Calculated properties

* hydroxylated α-Al2O3(0001) surface with 15.3 bridging OH groups per nm², band of the O-H stretch of hydrogen-bonded OH bonded to two Al (one mode per cell) at the reacting site after the step O-H* + O-Hf(OH)3* → (O)2Hf(OH)2* + H2O (earlier: HfCl4 binds at O-H and loses Cl as HCl, then H2O replaces the grafted group's Cl with OH, releasing HCl (three times)), 1.4 nm² supercell: r2SCAN+rVV10 (remark: such values missed their lab check in r2SCAN+rVV10; the product may have lower forms; rough for a hydrogen-bonded group) anharmonic wavenumber estimated from a Morse potential 3307 cm^-1
* amorphous ternary oxide containing indium and zinc in a mole ratio of 5 to 1, O atom (bonded to 4 In; 3.11 Å from the defect) at interstitial H (charge +1; as a hydroxyl; nearest metals In at 2.6 Å, In at 2.7 Å, In at 2.8 Å, In at 2.9 Å and In at 3.1 Å): r²SCAN (remark: such values missed their lab check; a learned potential made the glass) oxygen-17 quadrupolar coupling C_Q -1.15 MHz, EFG tensor asymmetry 0.81
* amorphous ternary oxide containing indium and gallium in a mole ratio of 3 to 1, In atom (bonded to 5 O and 1 H; to 6 O without the defect; 2.32 Å from the defect) at an O vacancy holding one H (charge +1; as H on metal; the missing O was bonded to 3 In and 1 Ga; nearest metals Ga at 1.8 Å, In at 2.2 Å, In at 2.3 Å, In at 2.8 Å and Ga at 3.4 Å): r²SCAN (remark: such values missed their lab check, which had only other elements; a learned potential made the glass) QCC C_Q for In-115 181 MHz, EFG tensor asymmetry 0.24
* aqueous reaction H3PO4 + Sc(OH)2(OScF2(H2O))(H2O) → ScF2(OP(O)(OH)2)(H2O) + Sc(OH)3(H2O), 1 M in pure H2O, no dissociation, no explicit solvent waters: ωB97M-V/SMD//B3LYP-D4 (remark: checked against only a few measurements) free-energy change ΔG from reactants to products at 25 °C -10.9 kJ/mol, electronic energy change of the reaction -7.1 kJ/mol
* c-Ge (Fd-3m) at a substitutional Be doping level of 3.4×10²⁰ cm⁻³ (atomic fraction 0.781%), periodic array of neutral dopants, at the undoped r2SCAN lattice, conduction band edge taken at L: r²SCAN (remark: the same calculation in HSE06 missed its lab check) change in m_opt with SOC relative to without SOC (undoped host, RBA, matched hole density) 14 %
* germanium, Ni_Ge, lowest-energy configuration for each charge state: HSE (remark: the spin is unsure) Fermi level above EV at which the stable charge state changes between 0 and -1, for a hydrostatic volume change of -1.5% 0.138 eV, Fermi level above EV at which the stable charge state changes between 0 and -1, for a hydrostatic volume change of +1.5% 0.135 eV, (0/-1) charge transition level above the VBM at -1% strain under uniaxial stress along [110], most favorable defect orientation 0.086 eV, (0/-1) charge transition level above the VBM at +1% strain under uniaxial stress along [110], most favorable defect orientation 0.037 eV
* solid HfF4 (C2/c), etch reaction HfF4(s) + 4 CH3SH(g) → Hf(SCH3)4(g) + 4 HF(g): RPBE//r2SCAN+rVV10 (remark: only r2SCAN+rVV10 has a lab check's verdict) energy of the overall reaction per atom removed 4.46 eV
* Lu on W's site in free-standing monolayer 2H-WS2: r2SCAN+rVV10 + SOC (remark: such values missed their lab check) (1+/0) defect level above the top of the valence band -0.20 eV, donor ionization energy (1+/0) 1.91 eV, defect level ε(+1/0) with respect to the vacuum level -5.92 eV, acceptor ionization energy (0/1−) 0.63 eV, (0/1−) defect level below the bottom of the conduction band 1.08 eV, defect level ε(0/-1) with respect to the vacuum level -5.09 eV
* gas-phase dissociation Pd(OH)(dmap)⁺ → Pd(dmap)⁺ + OH, dmap: 1-dimethylamino-2-propoxo: ωB97M-V//ωB97X-D3(BJ) (remark: not checked against measurements; the ion is at best metastable) fragmentation energy at 0 K 2.04 eV
* one boron atom introduced into the amorphous WN structure, averaged over cells: r2SCAN on a learned potential's geometries (remark: a learned potential made the glass; too high, as those sites weren't relaxed in DFT) median energy of its other sites above the most stable 3.05 eV
* 4H-silicon carbide, V_Si–O_i, at the h site of Si, total magnetic moment 0 μ_B for q = 0 and 1 μ_B for q = -1: HSE (remark: the same atoms are lower as another defect; the spin is unsure; may be a broken-symmetry spin state; such values missed their lab check) FWHM at 0 K of the luminescence from electron capture by a centre of charge 0 0.28 eV, emission bandwidth at 0 K for hole capture by a center of charge -1 0.40 eV
* α-quartz silica (P3_221), Ga_Si–H_i, lowest-energy configuration for each charge state: r²SCAN (remark: the pair may not be bound; not checked against measurements) V_rel (q = -2, EF = VBM) 20.2 Å3, charge-state -2 relaxation volume, Fermi level pinned to the conduction band edge -9.6 Å3, dΔE_f/dε for (001) in-plane biaxial strain (positive in tension), q = -2, εF = 0 at the VBM -106 meV/%, dE_f/dε for uniaxial stress ∥ [100] (ε > 0 in tension, q = -2, EF = E_VBM, min. over orientations) -59 meV/%, max ∂E_form/∂ε for [100] uniaxial stress, tension positive, maximum taken over orientations, charge state q = -2, εF = VBM -37 meV/%
* amorphous ternary oxide containing indium and zinc in a mole ratio of 2 to 1, H atom (neighbours In at 1.90 Å (which has 3 O), In at 2.00 Å (5 O); nearest O at 2.80 and 2.85 Å) at an O vacancy holding one H (charge 0; as H on metal; the missing O was bonded to 3 In; nearest metals In at 1.8 Å, In at 2.3 Å, In at 2.3 Å, Zn at 3.1 Å and In at 3.5 Å): LAK on r2SCAN geometries (remark: not checked against measurements; a learned potential made the glass; it may ionize in a larger cell; this form is never the stable one in HSE06) isotropic part of the ¹H hyperfine tensor 211 MHz, principal value of A(¹H) with the smallest magnitude 206 MHz, principal value of A(¹H) with the second-largest magnitude 207 MHz, principal ¹H hyperfine coupling constant of greatest magnitude 220 MHz
* amorphous InGaZnO_x (In/Ga/Zn molar ratio 2/1/3), In atom (bonded to 6 O; 3.37 Å from the defect) at interstitial H (charge -1; as H on metal; nearest metals Zn at 1.6 Å, In at 1.9 Å, Zn at 2.4 Å, Zn at 2.5 Å and Ga at 2.9 Å): LAK on r2SCAN geometries (remark: such values missed their lab check, which had only other elements; a learned potential made the glass; usually not the lowest form at this charge; the sign means little, as η is near 1) QCC C_Q for In-115 168 MHz
* the aqueous cleavage of the Si-O bond of Si(OH)2-O in the ring Si(OH)2O(SiH2O) (a cluster model of strained SiO2) by HF with H3PO4, 3 further explicit waters, etchant at 1 mol/L, its parts already together, associative path: LC-ωPBE-D3(BJ)/SMD//B3LYP-D4 (remark: this method missed its lab check) ΔGRC relative to isolated reactants (T = 25 °C) 12.7 kJ/mol, Gibbs free energy of the first transition state (Si-F bond formation and H transfer) relative to the separated reactants at 25 °C 22.4 kJ/mol, Gibbs free energy change for forming the intermediate adduct from the separated reactants at 25 °C -20.1 kJ/mol, ΔG of the product complex vs. separated reactants (25 °C) -93.9 kJ/mol
* InP (F-43m), P vacancy at the P core of the perfect 60° dislocation, Burgers vector 1/2⟨110⟩, line along ⟨110⟩, glide plane (111), core structure: glide set, with a 5/7 ring and a single period, one defect per 16.7 Å of line: r²SCAN (remark: not checked against measurements) bulk defect level (+1/-1) above Ev 0.76 eV